Simulation summary

non-crystalline InGaZnO₄ formed by cooling at 270 kelvin per picosecond, O atom (neighbours Ga at 1.82 Å (which has 4 O), Zn at 1.95 Å (4 O), In at 2.09 Å (3 O); 2.6 Å from the defect) at an O vacancy (charge 0; the missing O was bonded to 1 In and 3 Zn; nearest metals In at 1.4 Å, Zn at 1.7 Å, Zn at 2.1 Å, Zn at 2.4 Å and Ga at 3.7 Å), 1 eV broadening, energies calibrated against the measured ZnO peak by r2SCAN with half a core hole (remark: such values missed their lab check; a learned potential made the glass) → O K-edge absorption onset at a cross section of 0.25 Mb 531.60 eV, spectral centroid Ec of the oxygen K-edge absorption in the range 528 to 548 eV 538.86 eV, energy of the 1st of 2 peaks in the oxygen K-edge X-ray absorption spectrum 535.7 eV, O K-edge photoabsorption peak location (no. 2 of 2) 546.3 eV